| compound | space group | theory | theoretical density [g/cm3] | average nearest-neighbor distance ⟨d_NN⟩ [Å] | lattice constant a [Å] | cell length c [Å] | ⟨d_NN⟩ (Hg site, 10-fold coordination) [Å] |
|---|---|---|---|---|---|---|---|
| Li2MgHgN2 | No. 160 | r2SCAN meta-GGA | 6.315 | 2.166 | 3.573 | 19.03 | 2.529 |